Fm-3m Li3Sb(100) on Pnma Ca2Ge(100), fit 2; r2SCAN+rVV10 with HSE06 band edges; VBO (Li3Sb − Ca2Ge) -0.698 eV; CBO (Li3Sb − Ca2Ge) -0.364 eV